| Compound | Space group | Case | Functional | Remark | Result |
|---|---|---|---|---|---|
| silicon carbodiimide nitride | Aea2 | arsenic incorporated on the nitrogen sublattice, 8b site, CN = 1 (C), d_avg = 1.21 Å | DD-RSH-CAM | this charge state isn't settled | distance from the As atom to its nearest neighbour, C (charge -2) 1.91 Å; displacement of the As atom from the lattice site (charge -2) 0.57 Å; distance from the As atom to its nearest neighbour, C (charge -3) 1.93 Å; displacement of the As atom from the lattice site (charge -3) 0.57 Å |
| diamond (carbon) | - | arsenic in an interstitial position | r2SCAN meta-GGA | this charge state isn't settled | distance from the As atom to its nearest neighbour, C (charge +2) 1.75 Å |